Calculated properties

We ran DFT (r2SCAN) on a neutral Ga vacancy in Ir2ZnGa [Fm-3m] (32-atom cell) and found that its mean outward shift of the defect site's first shell of neighbours is 0.002 Å and its largest shift of a host atom is 0.062 Å.

We ran hybrid DFT (HSE06) on Nb substituting for Mo in TiMoSi3C5 [P3m1] (1 in 4) (remark: doubtful: the average over energy may be far from the value at the Fermi level itself, and can even change the other way) and found that its density of states within about 0.4 eV of the Fermi level is 0.181 states/eV per atom.

We ran DFT (r2SCAN) on Li substituting for Fe in Co2FeSi [Fm-3m] (1 in 8) (remark: doubtful) and found that its spin polarisation near the Fermi level is 70.39 %.

When Cd substituting for In in Ti5In2Bi [I4/mmm] (1 in 8) is calculated with TASK, the density of states within about 0.4 eV of the Fermi level is 0.782 states/eV per atom.